First-principles data

1. dissociation of adsorbed MoOBr3 into adsorbed MoBr3 and O on O-precovered Mo(110) (8.0 O atoms per nm²), in-plane cell area 1.12 nm²: rev-vdW-DF2 (remark: this method missed its lab check on clean surfaces' barriers; the layer rearranges into a higher form than its reference, and a lower one may exist; the barrier may be far too high, as the top wasn't joined to the reactant; no saddle, as the path falls straight to the products) energy barrier of the proposed pathway from the adsorbed reactant 0.55 eV